First-principles data

compound; symmetry; case; theory; remark; result
NaZr2PTe2; R-3m; -; GGA-PBEsol; -; bulk modulus 60 GPa
Hf2MnRu; Fm-3m; on the lattice of Ta2MnRu; revTPSS; -; "density of states within about 0.2 eV of the Fermi level 0.735 states/eV per atom; mean Fermi velocity 4.269 10⁵ m/s; largest spin moment on one atom 0.263 μB"
Ag5Sn; R32; +1.2% biaxial strain in the (10-10) plane; vdW-DF-cx; -; "density of states within about 0.2 eV of the Fermi level 0.267 states/eV per atom; energy relative to the unstrained cell 2.048 meV/atom; mean in-plane stress, positive in tension 1.561 GPa"
C7Mo2Si2Ti3; R3m; -; r²SCAN; without LO-TO splitting; highest zone-center phonon frequency 813 cm-1